- Li$_{4}$NiWO$_{6}$ (space group #5): r2SCAN+U effective density of valence states at 300 K 9.8e+19 per cm³, distance to the next valence band of its spin 0.09 eV, distance to the valence top of the other spin 0.47 eV
- Li$_{2}$YPuS$_{4}$ (space group #10): r²SCAN effective density of valence states at 300 K 5.8e+19 per cm³, distance to the next valence band of its spin 0.05 eV, distance to the valence top of the other spin 1.54 eV
- CrAmCmHfO$_{6}$ (space group #216): r2SCAN+U effective density of valence states at 300 K 5.4e+20 per cm³, distance to the next valence band of its spin 0.00 eV, distance to the valence top of the other spin 1.98 eV
- Yb$_{2}$(C$_{2}$O$_{4}$)(HPO$_{3}$)$_{2}$·4H$_{2}$O (space group #2): r²SCAN effective density of valence states at 300 K 2.5e+20 per cm³, distance to the next valence band of its spin 0.02 eV, distance to the valence top of the other spin 0.16 eV